According to HSE06 with spin-orbit coupling, Bi2As2Se3 (R-3m) has a signed inversion gap at the HSE06 level (positive if normal, negative if inverted) of -1.29 eV, an Eg (HSE06+SOC) of 0.03 eV and a HSE06 topologically non-trivial gap of 0.00 eV.
According to HSE06 with spin-orbit coupling, BiSb2Te3 (P-3m1) has a signed inversion gap at the HSE06 level (positive if normal, negative if inverted) of -0.46 eV, an Eg (HSE06+SOC) of 0.00 eV and a HSE06 topologically non-trivial gap of 0.00 eV.
According to HSE06 with spin-orbit coupling, Pb3S2I2 (C2/m) has a signed inversion gap at the HSE06 level (positive if normal, negative if inverted) of 1.36 eV, an Eg (HSE06+SOC) of 1.34 eV and a HSE06 topologically non-trivial gap of 0.00 eV.
According to HSE06 with spin-orbit coupling, rhombohedral antimony telluride has a signed inversion gap at the HSE06 level (positive if normal, negative if inverted) of -0.25 eV, an Eg (HSE06+SOC) of 0.18 eV and a HSE06 topologically non-trivial gap of 0.18 eV.
According to HSE06 with spin-orbit coupling, BaBiSe2F (P4/nmm) has a signed inversion gap at the HSE06 level (positive if normal, negative if inverted) of 3.32 eV, an Eg (HSE06+SOC) of 0.54 eV and a HSE06 topologically non-trivial gap of 0.00 eV.
At the HSE06 with spin-orbit coupling level, half-Heusler YPdSb (F-43m) shows a signed inversion gap at the HSE06 level (positive if normal, negative if inverted) of 1.12 eV, an Eg (HSE06+SOC) of 0.33 eV and a HSE06 topologically non-trivial gap of 0.00 eV.
At the HSE06 with spin-orbit coupling level, the potassium gold antimonide K3Au3Sb2 (R-3m) shows a signed inversion gap at the HSE06 level (positive if normal, negative if inverted) of 1.18 eV, an Eg (HSE06+SOC) of 1.18 eV and a HSE06 topologically non-trivial gap of 0.00 eV.
According to HSE06 with spin-orbit coupling, pyrite-type magnesium ditelluride (Pa-3) has a signed inversion gap at the HSE06 level (positive if normal, negative if inverted) of 1.76 eV, an Eg (HSE06+SOC) of 1.76 eV and a HSE06 topologically non-trivial gap of 0.00 eV.
At the HSE06 with spin-orbit coupling level, the magnesium gold oxide MgAuO2 (Cmmm) shows a signed inversion gap at the HSE06 level (positive if normal, negative if inverted) of 1.31 eV, an Eg (HSE06+SOC) of 0.35 eV and a HSE06 topologically non-trivial gap of 0.00 eV.
At the HSE06 with spin-orbit coupling level, GeAs2Se4 (R-3m) shows a signed inversion gap at the HSE06 level (positive if normal, negative if inverted) of 0.52 eV, an Eg (HSE06+SOC) of 0.52 eV and a HSE06 topologically non-trivial gap of 0.00 eV.
According to HSE06 with spin-orbit coupling, Cd2SiTe4 (I-42m) has a signed inversion gap at the HSE06 level (positive if normal, negative if inverted) of 2.22 eV, an Eg (HSE06+SOC) of 1.95 eV and a HSE06 topologically non-trivial gap of 0.00 eV.
At the HSE06 with spin-orbit coupling level, BiSbTe3 (R-3m) shows a signed inversion gap at the HSE06 level (positive if normal, negative if inverted) of -0.43 eV, an Eg (HSE06+SOC) of 0.12 eV and a HSE06 topologically non-trivial gap of 0.12 eV.
According to HSE06 with spin-orbit coupling, rhombohedral Bi2Se3 (R-3m) has a signed inversion gap at the HSE06 level (positive if normal, negative if inverted) of -0.11 eV, an Eg (HSE06+SOC) of 0.11 eV and a HSE06 topologically non-trivial gap of 0.00 eV.
According to HSE06 with spin-orbit coupling, the lead bismuth selenide Pb3Bi2Se6 (R-3m) has a signed inversion gap at the HSE06 level (positive if normal, negative if inverted) of 0.10 eV and an Eg (HSE06+SOC) of 0.10 eV.
At the HSE06 with spin-orbit coupling level, Sn2Te (Cmcm) shows a signed inversion gap at the HSE06 level (positive if normal, negative if inverted) of -1.11 eV, an Eg (HSE06+SOC) of 0.00 eV and a HSE06 topologically non-trivial gap of 0.00 eV.
At the HSE06 with spin-orbit coupling level, Al2SiSe (I-42d) shows a signed inversion gap at the HSE06 level (positive if normal, negative if inverted) of 1.96 eV, an Eg (HSE06+SOC) of 1.79 eV and a HSE06 topologically non-trivial gap of 0.00 eV.